Simulation summary

Crystal; Space group; System; Theory; Remark; Result; expt.
1T-PtSe2; P-3m1; (0001) surface, ending in Se over Pt; r2SCAN+rVV10; -; surface energy γ 0.20 J/m2; -
(110) WO3 surface; Pbcn, #60; WO-terminated, with 2 O beneath; r2SCAN; -; surface energy γ 0.52 J/m2; -
LiMo3O4(PO4)3; P-1; (001) surface, ending in O over O, from the bulk band edges; HSE06; -; E_vac − E_CBM 6.59 eV; -
cristobalite-type BPO4; I-4, #82; Ge_B, in the growth that favours it most; r2SCAN with HSE06 band edges; further charges may be stable; "formation energy (charge +1, Fermi level at VBM) -2.80 eV; formation energy (charge 0, Fermi level at VBM) 2.62 eV; formation energy (charge -1, Fermi level at VBM) 8.26 eV"; -
Mn2Sb3O6Cl; P2/c, #13; -; HSE06; -; computed energy band gap of an isolated layer 3.49 eV; -
Zr2Al4C5; R-3m; (10-11) surface, ending in C over Zr and Al; r2SCAN; -; outward shift δz of outer C atoms with respect to mid-slab -0.27 angstrom; -
SrZrO3; Cmcm, #63; -; r2SCAN; -; enthalpy of formation -3.58 eV atom⁻¹; SrZrO3 (Pnma): formation enthalpy = -1767.3 kJ/mol (298 K)
eta2-CuAl; -; isolated Sn solute atom; r2SCAN; it replaces Al; "heat of solution ΔH_sol at the solubility limit 0.72 eV; volume change 7.4 Å³ per solute atom"; -
AgInO(SO4); C2/c; (110) surface, ending in O over AgOS, from the bulk band edges; r2SCAN; -; E_vac − E_CBM 5.07 eV; -
(001) Co2FeO4 surface; Imma, #74; terminated by a half layer of Co, with 2 O beneath, from the bulk band edges; r2SCAN+U; -; ionization energy 4.81 eV; -
(102) CdBeS2 surface; I-42d, #122; S-terminated, with Cd2Be2S2 beneath; r2SCAN; -; surface energy γ 0.53 J/m2; -
CeB2C2; P4/mbm, #127; V_B^{0}, B-rich; r2SCAN; -; energy of formation 2.76 eV; -
HgCd4O5; C2/m; (010) surface, ending in HgCd4O5 over HgCd4O5; r2SCAN; -; "outward shift δz of outer Cd atoms with respect to mid-slab -0.11 angstrom; outward shift δz of outer O atoms with respect to mid-slab -0.08 angstrom; outward shift δz of outer Hg atoms with respect to mid-slab 0.15 angstrom"; -
(111) Pt2ZrIn surface; Fm-3m, #225; In-terminated, with Pt beneath and, on the other side, Pt-terminated, with Zr beneath; r2SCAN; -; "average surface energy 1.41 J/m2; mean surface stress (f_xx + f_yy)/2 (tension positive) 1.4 N/m"; -
2H-MoTe2; P63/mmc, #194; Pm_Mo; HSE06; "further charges may be stable; 4f levels left out"; "transition level ε(0/1-) measured from the VBM 0.41 eV; transition level ε(0/1-) measured down from the CBM 0.80 eV"; -
Mg6CrVO8; P4/mmm; (001) surface, ending in Mg2O2 over MgVO2; r2SCAN; -; work function Φ 1.70 eV; -